At the r2SCAN ΔSCF on r2SCAN+rVV10 geometries level, a Hf atom (in Cl3Hf; bonded to 3 Cl, and to 2 N of the surface) of the adsorbed product of the step N-H* + HfCl4 → N-HfCl3* + HCl on NH2/H-terminated Si(100)-(2×1) (one of each per dimer, all NH2 on the same side of the dimer row) (adsorption density 0.85 nm⁻²) (remark: not checked against measurements; the product may have lower forms; less sure for a transition metal in a compound) shows a Hf 4f7/2 CLS in the initial-state approximation, relative to Hf bonded to 4 Cl in an isolated HfCl4 molecule of -1.81 eV. At the r2SCAN ΔSCF on r2SCAN+rVV10 geometries level, a Hf atom (bonded to 4 I, and to N of the surface) of intact adsorbed HfI4 on β-Si3N4(0001) with 6.0 NH2 and 6.0 NH per nm² (coverage 0.67 per nm²) (remark: not checked against measurements; less sure for a transition metal in a compound) shows a Hf 4f7/2 CLS in the initial-state approximation, relative to Hf bonded to 4 I in an isolated HfI4 molecule of -1.28 eV.